{"compound": "Sn3PtS5Te3", "space_group": "Cm", "system": "Al substituting for Sn (site 1 of 3), 1 in 6", "method": "HSE06+D3(BJ)", "energy of substitution [eV]": -1.11}
{"compound": "RuTlOCl₄", "system": "substitutional Se impurity at the Cl site (SeCl) in a sheet, on 1 of 16 sublattice sites", "method": "DFT-PBEsol", "energy of substitution [eV]": 1.24}
{"compound": "CdHgZnS3", "space_group": "Pmm2", "system": "Ga substituting for Zn (site 2 of 2), 1 in 4", "method": "DFT-HSE06", "remark": "doubtful: it includes the strain energy of another functional's geometry", "energy of substitution [eV]": 1.19}
{"compound": "anatase TiO2", "space_group": "I41/amd", "system": "Se substituting for O, 1 in 20", "method": "DFT-PBEsol", "energy of substitution [eV]": 5.20}
{"compound": "InAl₃P₂As₂", "space_group": "P1, no. 1", "system": "substitutional Si impurity at the P site (SiP) (next to 3 Al and 1 In), on 1 of 12 sublattice sites", "method": "DFT-r2SCAN", "energy of substitution [eV]": 2.40}
{"compound": "Cd₂Hg₄ZnTe₇", "space_group": "Cm, no. 8", "system": "substitutional Bi impurity at the Te site (BiTe) (site 4 of 7), on 1 of 21 sublattice sites", "method": "DFT (LDA)", "remark": "doubtful: it includes the strain energy of another functional's geometry", "energy of substitution [eV]": 1.71}
{"compound": "VNiGa", "space_group": "P-6m2, no. 187", "system": "substitutional Pb impurity at the Ga site (Pb_Ga), on 1 of 12 sublattice sites", "method": "vdW-DF-C09", "remark": "doubtful: it includes the strain energy of another functional's geometry", "energy of substitution [eV]": 2.41}
{"compound": "Ru₂Pt₅AgAl₇", "space_group": "Cm, no. 8", "system": "substitutional Ge impurity at the Al site (GeAl) (site 4 of 7), on 1 of 21 sublattice sites", "method": "PET-MAD-S 1.6 (machine-learned potential)", "energy of substitution [eV]": 0.61}
{"compound": "wurtzite InP", "system": "substitutional Ru impurity at the In site (RuIn), on 1 of 24 sublattice sites", "method": "BEEF-vdW", "remark": "doubtful: it includes the strain energy of another functional's geometry", "energy of substitution [eV]": 1.59}
{"compound": "NbSe₂", "space_group": "P-6m2, no. 187", "system": "substitutional Ir impurity at the Nb site (IrNb) (site 1 of 3), on 1 of 12 sublattice sites", "method": "DFT (LDA)", "remark": "doubtful: it includes the strain energy of another functional's geometry", "energy of substitution [eV]": 1.58}
{"compound": "CaAl₂S₄", "space_group": "I422, no. 97", "system": "substitutional Ba impurity at the Ca site (BaCa), on 1 of 4 sublattice sites", "method": "PET-OMat-S (machine-learned potential)", "energy of substitution [eV]": -0.56}
{"compound": "ZrNbMn2", "space_group": "Fm-3m", "system": "W substituting for Nb, 1 in 8", "method": "r²SCAN+rVV10", "energy of substitution [eV]": 0.19}
{"compound": "1T-VS₂", "space_group": "P-3m1, no. 164", "system": "substitutional Sn impurity at the vanadium site (Sn_V), on 1 of 9 sublattice sites", "method": "HSE06+D3(BJ)", "remark": "doubtful: it includes the strain energy of another functional's geometry", "energy of substitution [eV]": 2.73}
{"compound": "Rb2VCl5Br", "space_group": "I4mm", "system": "Ta substituting for V, 1 in 4", "method": "AM05", "remark": "doubtful: it includes the strain energy of another functional's geometry", "energy of substitution [eV]": -1.55}
{"compound": "Sc4BiAs2", "space_group": "P21/m", "system": "Sb substituting for Bi, 1 in 4", "method": "optB88-vdW", "remark": "doubtful: it includes the strain energy of another functional's geometry", "energy of substitution [eV]": -0.54}
{"compound": "cubic AlF₃", "system": "substitutional Ge impurity at the Al site (GeAl), on 1 of 16 sublattice sites", "method": "DFT-r2SCAN", "energy of substitution [eV]": 7.99}
{"compound": "CsCuS", "space_group": "Cmcm, no. 63", "system": "substitutional Se impurity at the S site (SeS), on 1 of 12 sublattice sites", "method": "SOGGA", "remark": "doubtful: it includes the strain energy of another functional's geometry", "energy of substitution [eV]": 0.26}
{"compound": "ordered In₀.₂₅Ga₀.₇₅P", "space_group": "Amm2, no. 38", "system": "substitutional N impurity at the P site (NP) (next to 4 Ga), on 1 of 16 sublattice sites", "method": "DFT (LDA)", "remark": "doubtful: it includes the strain energy of another functional's geometry", "energy of substitution [eV]": 0.79}
{"compound": "AgIn₂SbTe₂", "space_group": "Cm, no. 8", "system": "substitutional Ge impurity at the In site (GeIn), on 1 of 12 sublattice sites", "method": "DFT-r2SCAN", "energy of substitution [eV]": 1.45}
{"compound": "Y₃Sc₂InN₆", "space_group": "Cm, no. 8", "system": "substitutional O impurity at the N site (ON) (next to 2 In, 3 Sc and 1 Y), on 1 of 12 sublattice sites", "method": "r²SCAN+D3(BJ)", "energy of substitution [eV]": -2.74}
{"compound": "Rb2PtTe2", "space_group": "C2/m", "system": "Li substituting for Pt, 1 in 7", "method": "PET-OMat-S (machine-learned potential)", "energy of substitution [eV]": -0.37}
{"compound": "Na2BeGeSe4", "space_group": "I-4", "system": "Si substituting for Ge, 1 in 4", "method": "DFT-r2SCAN", "energy of substitution [eV]": -0.62}
{"compound": "Sr₂Pd₆BSi", "space_group": "R-3m, no. 166", "system": "substitutional Ba impurity at the Sr site (BaSr), on 1 of 8 sublattice sites", "method": "DFT-PBEsol", "energy of substitution [eV]": 0.32}
{"compound": "AgAlTe2", "space_group": "I-42d", "system": "Sn substituting for Te, 1 in 16", "method": "DFT (LDA)", "remark": "doubtful: it includes the strain energy of another functional's geometry", "energy of substitution [eV]": 2.01}
{"compound": "Sr₃Au₂Al₇", "space_group": "C2/m, no. 12", "system": "substitutional Hg impurity at the Al site (HgAl) (7-fold site), on 1 of 21 sublattice sites", "method": "MACE-MPA-0 (machine-learned potential)", "energy of substitution [eV]": 0.13}
{"compound": "β-MoGe₂", "space_group": "I4/mmm, no. 139", "system": "substitutional Pb impurity at the Ge site (PbGe), on 1 of 18 sublattice sites", "method": "DFT (LDA)", "remark": "doubtful: it includes the strain energy of another functional's geometry", "energy of substitution [eV]": 2.10}
{"compound": "Ba₄Pd₃", "space_group": "I-43d, no. 220", "system": "substitutional Au impurity at the Pd site (AuPd), on 1 of 12 sublattice sites", "method": "r²SCAN+rVV10", "energy of substitution [eV]": -0.36}
{"compound": "layered perovskite Sr₂RuO₄", "system": "substitutional Sc impurity at the Ru site (ScRu), on 1 of 5 sublattice sites", "method": "DFT-PBEsol", "remark": "doubtful: the cells may be in different spin or electronic states, so their differences needn't come from the stated change", "energy of substitution [eV]": -6.45}
{"compound": "BaCuGe₃", "space_group": "I4mm, no. 107", "system": "substitutional Sr impurity at the Ba site (SrBa), on 1 of 5 sublattice sites", "method": "DFT-PBEsol", "energy of substitution [eV]": 0.17}
{"compound": "Mg₂Cd₂SeTe₃", "space_group": "R3m, no. 160", "system": "substitutional Hg impurity at the Cd site (HgCd) (next to 4 Te), on 1 of 8 sublattice sites", "method": "DFT-PBEsol", "energy of substitution [eV]": 0.52}
{"compound": "TiPd₂", "space_group": "I4/mmm, no. 139", "system": "substitutional Cu impurity at the Ti site (CuTi), on 1 of 9 sublattice sites", "method": "PET-OMAD-S (machine-learned potential)", "energy of substitution [eV]": 1.59}
{"compound": "MoSi2-type Au2Al", "space_group": "I4/mmm", "system": "In substituting for Al, 1 in 9", "method": "DFT-r2SCAN", "energy of substitution [eV]": 0.80}